formula; space group; method; lowering of the HSE06 energy gap when all spins are set parallel [eV]; FM-state bandgap (HSE06) [eV]
NiGeF6; #148; HSE; 0.32; 6.06
CsNa2FeF6; #12; HSE; 0.09; 3.61
K2ZnCrF6; #123; HSE; 0.83; 2.72
NaFeF3; Cmcm; HSE; 0.25; 3.52
perovskite RbMnF3; Pm-3m; HSE; 1.37; 4.11
chromium arsenate; #74; HSE; 0.25; 4.22
NaVO2; #166; HSE; -0.12; 2.52
Ni2P2O7; C2/m; HSE; 0.30; 4.97
iron(II) fluoride; #70; HSE; 0.25; 3.26
K2MgCrF6; Cmmm; HSE; 0.66; 3.50
K2Cr3SbO8; #14; HSE; 0.63; 3.08
EuSiF6; #166; HSE; 0.11; 4.66
Rb2NaMnF6; #139; HSE; 0.17; 3.52
pyrite-type manganese disulfide; -; HSE; 0.86; 1.35
Ca5Mn2O7; #166; HSE; 1.03; 2.85
NaMnF5; #12; HSE; 0.82; 3.04
elpasolite-type K2LiFeF6; -; HSE; 0.15; 5.12
K3Mn2Br7; #173; HSE; 0.81; 3.66
MgZn2MnTe4; #121; HSE; 0.31; 2.12
nickel metaborate; #15; HSE; 0.30; 5.04
MnAlF5; #63; HSE; 0.27; 5.81
Cr4Sb3AsO16; Immm; HSE; 0.77; 2.36
elpasolite K2NaFeF6; -; HSE; 0.06; 5.30
RbVO2; #122; HSE; 0.52; 1.80